First-principles data

With r²SCAN+rVV10, we obtain for the point defect Mgᵢ in cubic ZnTe (F-43m) (remark: the guest may have taken a host atom's site) a Bader charge of the Mg atom (defect charge 0) of 1.60 e.
With r²SCAN+rVV10, we obtain for the reaction Mg (adatom) + Al (top layer) → Mg (top layer) + Al (adatom) (incorporation of an adatom) on clean AlN(10-10) surface (in-plane supercell area 1.23 nm²) a Bader charge of the Mg atom (as an adatom) of 0.95 e and a Bader charge of the Mg atom (in the top layer) of 1.70 e.